First-principles data

compound & space group & system & method & remark & result \\
\hline
RhSn$_2$ & I4/mcm & Ir dopant on a Rh site, 1 out of 8 & DFT (PBEsol) & - & energy of substitution 0.56 eV \\
Fe4CoAl & - & (110) film, about 8 Å thick, with Sn for the outermost Al & AM05 & - & net magnetization 1.82 μB per atom \\
HfN$_4$Ti$_7$ & Imm2 & - & r2SCAN+SOC & doubtful: it includes the strain energy of another functional's geometry & ΔH$_f$ -1.44 eV per atom \\
rock-salt scandium monoselenide & - & N dopant on a Se site, 1 out of 16 & r2SCAN+SOC & - & electronic density of states near the Fermi level (within about 0.4 eV) 0.593 states/eV per atom \\
LuMn2Ge2 & I4/mmm & (100) surface, 3.8 Å film & PBEsol+SOC & - & net magnetization 1.12 μB per atom \\
Ca$_3$CdO$_5$Sr & Cm & - & r2SCAN meta-GGA & - & electron effective mass m* 0.43 m₀ \\
Al$_3$Ga$_2$N$_5$ & I$\bar{4}$m2 & Pb dopant on an Al site (site 1 of 2), 1 out of 15 & rVV10 & doubtful: it includes the strain energy of another functional's geometry & energy of substitution 6.29 eV \\
O$_5$PbTi$_2$ & Pmmn & neutral Pb vacancy defect, 32-atom host supercell, chemical potentials taken from the elemental phases & r2SCAN meta-GGA & - & energy of formation 4.39 eV \\
Au$_3$InSb$_2$(1 0 0) & I4/mmm & film 5.9 angstroms in thickness & DFT-LDA & doubtful & electronic density of states near the Fermi level (within about 0.2 eV) 0.542 states/eV per atom \\
CoNi4 & R-3m & - & MEAM (force field) & - & Voigt–Reuss–Hill shear modulus 93.05 GPa; polycrystalline Young's modulus (Hill) 241.8 GPa; elastic stiffness coefficient c$_{11}$ 342.3 GPa; elastic stiffness coefficient c$_{12}$ 134.1 GPa; elastic stiffness coefficient c$_{13}$ 122.0 GPa; elastic stiffness coefficient c$_{33}$ 364.3 GPa \\
LiCu3ZrTe4 & P-43m & - & DFT (PBEsol) & - & median energy of optical excitations 3.695 eV \\
PSbSnZn & Cc & - & PET-OMat-S (machine-learned potential) & - & minimum optical phonon frequency ω$_{min}$ at the Γ point (imaginary modes negative) 58.31 cm-1 \\
AlAuNiZr(11$\bar{2}$0) & P$\bar{3}$m1 & film 10.6 angstroms in thickness & EAM (force field) & - & specific surface energy 1.10 J/m^2 \\
NpS$_2$(0 0 1) & P4/nmm & film 7.5 angstroms in thickness & DFT (PBEsol) & - & net magnetization 1.18 μB per atom \\
In$_4$P$_3$Sb & P1 & Sn dopant on a Sb site, 1 out of 4 & AM05 & doubtful & total spin magnetic moment of the cell 0.335 μB; maximum local spin moment 0.081 μB \\
Al$_2$Cu$_2$Ni & - & slab cut parallel to the (0001) plane, around 10 Å in thickness, indices relative to the ordered structure's axes, outermost Al exchanged for Mg & HSE12s & - & theoretical band gap 0.00 eV \\
hexagonal gallium mononitride & - & Co dopant on a Ga site, 1 out of 18 & r2SCAN meta-GGA & - & total spin magnetic moment of the cell 4 μB; maximum local spin moment 2.744 μB \\
Y2Sc4Sn3O2 & I4/mmm & Ge substituting for Sn (8-fold site), 1 in 9 & r2SCAN meta-GGA & - & lattice constant a 4.374 Å; unit-cell parameter c 23.94 Å; ⟨d$_{NN}$⟩ (dopant site, 8-fold coordination) 2.854 Å; relative variation of the volume per atom -1.419 % \\
Mg$_2$STe(11$\bar{2}$0) & R3m & film 10.6 angstroms in thickness & DFT (PBEsol) & - & electron affinity χ 3.41 eV \\
y-YPS & - & Br dopant on an O site (site 3 of 5), 1 out of 28 & HSE06 hybrid DFT & - & theoretical largest E$_g$ near the Fermi energy 3.701 eV; theoretical highest occupied to lowest unoccupied eigenvalue gap 1.705 eV; total spin magnetic moment of the cell 1 μB; maximum local spin moment 0.057 μB \\
CuPdScSn(1 1 0) & F$\bar{4}$3m & film 9.1 angstroms in thickness & DFT (PBEsol) & - & specific surface energy 1.31 J/m^2 \\
BaMn$_2$O$_5$Sr & P4/mmm & neutral native Sr interstitial, calculated in a cell of 36 atoms & PBEsol+DMFT & not the ground state & largest persistent d-electron local moment in the paramagnet 4.292 μB; max. d-shell μ$_{inst}$ 4.375 μB \\
MoTa$_7$(11$\bar{2}$0) & R$\bar{3}$m & film 4.6 angstroms in thickness & r2SCAN meta-GGA & - & specific surface energy 2.65 J/m^2 \\
KNb$_2$O$_6$Sr & Cmmm & C dopant on an O site (site 1 of 2), 1 out of 18 & HSE06 hybrid DFT & - & electronic density of states near the Fermi level (within about 0.4 eV) 0.123 states/eV per atom \\